Calculated properties

With DFT (PBE), we obtain for hexagonal rhenium diboride a density of electronic states g(E) within roughly 0.2 eV on either side of the Fermi level of 0.217 states/eV per atom.

Calculations on rock-salt magnesium selenide (#225) with revPBE yield a volume of 21 Å³ per atom.